r2SCAN meta-GGA predicts that the V_Ti–B complex in TiSi2 in Fddd, no. 70 (B with 4 Si and 2 Ti neighbors) has a d_min(B-Si) of 1.99 Å, a d_min(B-Ti) of 2.48 Å, a separation between B and the nearest non-vacant Si site of the ideal lattice of 1.67 Å and a B displacement from the center of the nearest Ti vacancy of 2.6 Å.